Calculated properties

PbZrO₃ (R3c) / r²SCAN / ρ: 7.89 g/cc / energy above the lowest-energy combination of other phases: 33 meV atom⁻¹ / cohesive energy (E_coh): 6.12 eV/atom; vs measured: PbZrO3 (Pbam): density 8.3 g/cm³
zircon-type ScPO₄ (I4₁/amd) / r²SCAN / ρ: 3.69 g/cc / energy above the lowest-energy combination of other phases: -152 meV atom⁻¹ / cohesive energy (E_coh): 6.29 eV/atom; vs measured: density 3.7 g/cm³ (tetragonal)
Si₂(CN₂)N₂ (Aea2) / r²SCAN / ρ: 2.23 g/cc / energy above the lowest-energy combination of other phases: 85 meV atom⁻¹ / cohesive energy (E_coh): 5.93 eV/atom
LiMgI₃ (P3̄1m) / r²SCAN+rVV10 / ρ: 4.04 g/cc / energy above the lowest-energy combination of other phases: 69 meV atom⁻¹ / cohesive energy (E_coh): 2.77 eV/atom
TlCu₂₇I₂₈ (P3) / r²SCAN+rVV10 / ρ: 5.92 g/cc / energy above the lowest-energy combination of other phases: 50 meV atom⁻¹ / cohesive energy (E_coh): 2.92 eV/atom
YNiBC (P4/nmm) / r²SCAN / ρ: 5.88 g/cc / energy above the lowest-energy combination of other phases: -26 meV atom⁻¹ / cohesive energy (E_coh): 6.25 eV/atom / total DOS at the Fermi energy: 0.17 per eV per atom
Li3Mg2SbTe2 (P3m1) / r²SCAN / ρ: 3.49 g/cc / energy above the lowest-energy combination of other phases: 10 meV atom⁻¹ / cohesive energy (E_coh): 2.87 eV/atom
TlAlMo₂O₈ (P3̄m1) / r²SCAN / ρ: 4.63 g/cc / cohesive energy (E_coh): 5.56 eV/atom
Rb₂SeCl₆ (Fm3̄m) / r²SCAN+rVV10 / ρ: 3.15 g/cc / energy above the lowest-energy combination of other phases: -103 meV atom⁻¹ / cohesive energy (E_coh): 2.77 eV/atom; vs measured: density 3.07 g/cm³ (cubic I1_1)
NaSr3SbO6 (R-3c) / r²SCAN / ρ: 5.23 g/cc / energy above the lowest-energy combination of other phases: -73 meV atom⁻¹ / cohesive energy (E_coh): 4.95 eV/atom
NbCu₂P₂ (P3̄m1) / DFT-LDA / ρ: 6.75 g/cc / total DOS at the Fermi energy: 0.57 per eV per atom
Tb2Ni2Cd (P4/mbm) / r²SCAN / ρ: 9.23 g/cc / energy above the lowest-energy combination of other phases: 21 meV atom⁻¹ / total DOS at the Fermi energy: 0.67 per eV per atom
RbNa₂BaH₅ (P4/mmm) / r²SCAN / ρ: 2.60 g/cc / energy above the lowest-energy combination of other phases: 28 meV atom⁻¹ / cohesive energy (E_coh): 2.22 eV/atom
Ba₂HIO₆ (Cm) / r²SCAN / ρ: 5.61 g/cc / energy above the lowest-energy combination of other phases: 1 meV atom⁻¹ / cohesive energy (E_coh): 4.23 eV/atom
rock-salt LaTe (Fm3̄m) / GGA-PBE / ρ: 6.49 g/cc / energy above the lowest-energy combination of other phases: -169 meV atom⁻¹ / cohesive energy (E_coh): 4.92 eV/atom / total DOS at the Fermi energy: 0.77 per eV per atom; vs measured: density 6.68 g/cm³ (cubic, theoretical density)
LuGa (Cmcm) / GGA-PBE / ρ: 9.06 g/cc / energy above the lowest-energy combination of other phases: -39 meV atom⁻¹ / cohesive energy (E_coh): 3.99 eV/atom / total DOS at the Fermi energy: 0.75 per eV per atom